Calculated properties

DFT (LDA) predicts that TiAs (P63/mmc) has a mean atomic volume of 16.4 Å³ per atom.
PBEsol+DMFT gives ScTiP2 (I41/amd) (on the lattice of ScHfP2) a highest long-lived on-site d-electron moment in the paramagnetic (PM) phase of 0.214 μB, a max. instantaneous d moment of 1.588 μB and a quasi-particle mass in units of the bare band mass of 1.201.
DFT (r2SCAN) gives rock-salt GaN (Fm-3m) (+2% uniaxial strain along [001]) (remark: doubtful: two programs disagree under PBEsol) an average κL at room temperature of 9.741 W/(m K), a κL,c(300 K) of 9.182 W/(m K) and an isotopically pure lattice thermal conductivity κ_pure at room temperature, averaged over x, y and z of 9.788 W/(m K). Measurements on unstrained GaN (P63mc) find a thermal conductivity of 200 W/(m K) (along c). Measurements on unstrained GaN (phase not stated) find a thermal conductivity of 2.3 W/(cm K), or 230 W/(m K) (single crystal, freestanding bulk, low dislocation density).
DFT (PBEsol) gives LaTeO3F (P-1, No. 2) (-0.5% [100] uniaxial strain) an ε(0) of 9.5.